Simulation summary

CCSD(T)//ωB97X-D3(BJ) predicts that gaseous SiH3Et (name: ethylsilane) (remark: not checked against measurements) has a vertical ionisation energy (VIE) of 10.97 eV and an IP_ad of 9.83 eV.
r2SCAN+rVV10 gives a loss peak (mostly the antisymmetric Si-O stretch of O bonded to two Si) in the infrared difference spectrum (after less before, reacting groups only, field normal to the surface, 20 cm-1 line width) of the step O-H* + O-SiMe2(NMe2)* → (O)2SiMe2* + HNMe2 (earlier: SiMe2(NMe2)2 binds at O-H and loses NMe2 as HNMe2) on a-SiO₂ (4.1 OH/nm²) (simulation cell of 1.5 nm²) (remark: such values missed their lab check in r2SCAN+rVV10; one small patch, and a learned potential made the glass; the product may have lower forms) a harm. freq. of 1066 cm-1.